{"compound": "CoSn-type PbRh (10-11) surface", "system": "2 Rh termination above Pb", "method": "r²SCAN", "work function [eV]": 4.49}
{"compound": "Ga4Mn (100) surface", "space_group": "No. 229", "system": "Mn termination above 4 Ga", "method": "r²SCAN", "work function [eV]": 3.63}